Simulation summary

1. amorphous In-Ga-Zn oxide (In:Ga:Zn = 4:1:1), O atom (bonded to 1 In and 2 Ga at 1.85 to 2.13 Å), defect-free, quenched sample 1: LAK on r2SCAN geometries (remark: such values missed their lab check; a learned potential made the glass) NQCC C_Q for ¹⁷O 4.92 MHz
2. Pd adatom on a free-standing 1T-PtS2 monolayer containing a single top-layer S vacancy: rev-vdW-DF2 on r2SCAN+rVV10 geometries (remark: not checked against measurements) ΔE‡ for downward passage through the sheet, relative to the landing site on the upper face 3.54 eV, crossing barrier from the lower face to the upper face, with the landed adatom as initial state 2.05 eV
3. bulk GaAs (F-43m) in which Zn substitutes for 6.25% of the Ga (N_Zn = 1.4×10²¹ cm⁻³), periodic dopants in charge state q = 0, undoped lattice parameters from r2SCAN, w/o SOC: HSE06 on r2SCAN geometries (remark: not checked against measurements) ratio of free-hole concentration to dopant concentration 1, theoretical energy gap of the pure host crystal 1.300 eV
4. dissociative attachment process e + CHF2CF2 → F + C2HF3⁻ in the gas phase, parent molecule: 1,1,2,2-tetrafluoroethyl radical: PBE0-D3(BJ)//ωB97X-D3(BJ) (remark: not checked against measurements) thermochemical threshold at 0 K 3.19 eV
5. pristine NiSi(010) in the Pnma setting with b as the smallest lattice parameter, W atom (in Cl3OW; bonded to O and 3 Cl, and to Si of the surface) of reacted WOCl4 (split into Cl3OW (on Ni and Si) and Cl (on Si)), surface concentration Γ = 0.89 nm⁻²: PBEsol ΔSCF on r2SCAN+rVV10 geometries (remark: not checked against measurements; the thin slab distorts; the surface is metastable, as it has a lower form; other products may be lower; less sure for a transition metal in a compound) W 4f7/2 binding energy plus the adsorbate-free surface's work function, minus the 4f7/2 binding energy of W bonded to O and 4 Cl in gas-phase WOCl4 -5.53 eV
6. WC (tungsten carbide) (P-6m2), unsupported 4.12-nm-thick nanosheet with (0001) faces, made, 29-layer slab, W-terminated on both sides: RPBE on rescaled r2SCAN geometries (remark: this method missed its lab check on elements' work functions) work function Φ 4.86 eV
7. O-O bond scission in adsorbed O2 to give 2 O* on Ru(0001) precovered by 11.8 O nm⁻², surface cell area 1.02 nm²: rev-vdW-DF2 (remark: not checked against measurements) reaction energy E_rxn, non-interacting separate adsorbates -2.66 eV
8. slab model of the orthorhombic Pca21 ZrO2 (011) surface (free-standing, 8 cation layers), polar axis ∥ c, double-sided H2O adsorption at 1 per 38 Å² per face: one-shot HSE06 on r2SCAN+rVV10 orbitals and geometries (remark: not checked against measurements; it may have no barrier to the lower form; sensitive to the arrangement of H; only metastable; the k-mesh can miss a band edge) χ (bulk CBM, P⁺ surface) 1.07 eV, depth of the bulk conduction band minimum below the vacuum level of the negative polar face 2.99 eV
9. tungsten–gold neutral-atom pair in isolation, lowest-energy electronic solution found, vs. two non-interacting atoms: scalar-relativistic Hartree-Fock (remark: not checked against measurements) interatomic potential at 1 Å 314.5 eV
10. amorphous mixed oxide of indium, gallium and zinc in the atomic proportions 1:3:6, O atom (bonded to 1 Ga and 3 Zn; 3.95 Å from the defect) at an O vacancy holding one H (charge -1; as H on metal; the missing O was bonded to 2 Ga and 2 Zn; nearest metals Ga at 1.3 Å, Zn at 1.8 Å, Zn at 2.0 Å, Zn at 3.1 Å and Ga at 3.6 Å): HSE06 on r2SCAN geometries (remark: such values missed their lab check; a learned potential made the glass; metals trap two of the electrons, and in HSE06 such forms are almost never as stable as charge +1; includes a lasting rearrangement of the glass) NQCC C_Q for ¹⁷O -2.83 MHz
11. aqueous conversion of [Y(NH3)(H2O)7]³⁺ (square antiprismatic, singlet) to [Y(NH3)(H2O)8]³⁺ (tricapped trigonal prismatic, singlet), mass-balanced with liquid-phase water: PBE0-D3(BJ)/SMD//B3LYP-D4 with no outer waters (remark: not checked against measurements) ΔG° at 25 °C 22.3 kJ/mol
12. amorphous mixed oxide of indium, gallium and zinc in the atomic proportions 3:1:1, H atom (of a hydroxyl; nearest O at 0.969 and 2.37 Å; its O has In at 2.14 Å (which has 6 O), In at 2.34 Å (6 O), In at 2.43 Å (5 O)) at interstitial H (charge +1; as a hydroxyl; nearest metals In at 2.5 Å, In at 2.8 Å, In at 2.9 Å, In at 3.1 Å and In at 3.1 Å): LAK on r2SCAN geometries (remark: such values missed their lab check, which had only other elements; a learned potential made the glass) nuclear quadrupole coupling constant C_Q of ²H 0.292 MHz, EFG asymmetry parameter η 0.04
13. gas-phase reaction NbEt5 → NbHEt4 + C2H4: transition-state theory on r2SCAN-D4//ωB97M-V (remark: not checked against measurements) log10 of the HPL rate constant k∞ in s⁻¹ at 200 °C 0.2, log10 of the HPL rate constant k∞ in s⁻¹ at 300 °C 2.4, log10 of the HPL rate constant k∞ in s⁻¹ at 400 °C 3.9
14. first intermediate in the aqueous cleavage of the Si-N bond of Si(NH2)3-NHSiH3 (a cluster model of silicon nitride) by water (helped by ethylenediamine), 3 further explicit waters, etchant at 1 mol/L, associative path; at this point: adduct: ωB97M-V/SMD//B3LYP-D4 Si-N Wiberg bond order (bond to the leaving group) 0.74, central Si atomic charge (IAO) 1.69 e, IAO charge on the leaving N -1.17 e, Si-O Wiberg bond order (new bond) 0.32
15. reaction Ni(CH2CCH2)(Cp)* → Ni(Cp)* + CH2CCH2* on Si-terminated NiSi2(111): RPBE//rev-vdW-DF2 (remark: this method puts whole depositions too far uphill) reaction energy E_rxn, non-interacting separate adsorbates -0.64 eV
16. α-cristobalite SiO2(101) with 4.9 ≡Si-OH per nm² (one OH per surface Si bearing it), etch step (*NH)3SiF + HF(g) + H2O(g) → (*NH)2SiF2 + *NH2 + H2O(g) (HF breaking the Si-N back bond, with H2O as the proton's relay; NH in place of three of the site's O neighbours), 1.63 nm² surface cell: ωB97M-V//r2SCAN+rVV10 with a CCSD(T) cluster correction (remark: r2SCAN+rVV10 missed its lab check on barriers; a lower path may exist) Ea from the adsorbed state 1.40 eV, ΔETS (relative to the separated reactants) 0.26 eV, reverse activation barrier relative to an intermediate 1.28 eV